First-principles data

crystal  symmetry  theory  result
Ti3MoZn2  Cmmm  SevenNet-0 (machine-learned potential)  shear modulus (VRH average) 18.52 GPa; modulus of elasticity (Hill average) 53.23 GPa; isotropic Poisson ratio (VRH) 0.437; polycrystalline longitudinal sound velocity 5.041 km/s; v_t (polycrystal) 1.687 km/s; Θ_D (elastic) 228.0 K
monoclinic Cs2K2Zn4Sb3P  Cm  PET-MAD-S 1.6 (machine-learned potential)  shear modulus (VRH average) 21.42 GPa; modulus of elasticity (Hill average) 51.69 GPa; maximum zone-centre vibrational frequency of the computational cell 283.9 1/cm; ΔE_mix vs. P-3m1 CsKZn2Sb2 and P-3m1 CsKZn2P2 27.87 meV atom⁻¹; isotropic Poisson ratio (VRH) 0.206; polycrystalline longitudinal sound velocity 3.635 km/s